DFT (PBEsol) run on AuNi2 [Immm, No. 71] finished: atomic volume = 12.6 Å³/atom
DFT (LDA) run on GeO2 [R32] finished: Hill shear modulus = 21.08 GPa, aggregate Young's modulus Y (VRH) = 55.22 GPa, c11 = 60.30 GPa, c12 = 21.42 GPa, c13 = 44.05 GPa [experiment: GeO2 (amorphous): shear modulus 18 GPa, Young's modulus 43 GPa]
MACE-MPA-0 (machine-learned potential) run on Pb2ZrTiO6 [Amm2] finished: bulk modulus = 65 GPa [experiment: PbZr0.5Ti0.5O3 (alloy): bulk modulus 76 GPa (ceramic, sample possibly porous)]
DFT (PBE) run on w-aluminum nitride, keeping the GaN lattice finished: calculated VBM–CBM gap = 3.26 eV [experiment: unstrained AlN (hexagonal, P63mc): band gap 6.0 eV]
PET-OMat-S (machine-learned potential) run on NiCuAl [I4mm, No. 107] finished: bulk modulus = 149 GPa
PBE+D3(BJ) run on Na2ClBr [R-3m], +2% biaxial strain in the (10-10) plane, other dimensions held finished: ΔE vs. the undeformed cell = 3.316 meV atom⁻¹, mean biaxial stress (tension positive) = 1.051 GPa
DFT (r2SCAN) run on zinc-blende NbN [F-43m] finished: DOS near EF (about ±0.2 eV) = 0.655 states/eV per atom, mean magnitude of the group velocity on the Fermi surface = 3.849 10⁵ m/s
SevenNet-l3i5 (machine-learned potential) run on TaNbSb2 [Imm2, No. 44] (remark: doubtful: it relaxed to a cell whose proportions differ from the given one's by over 8%) finished: atomic volume = 21.3 Å³/atom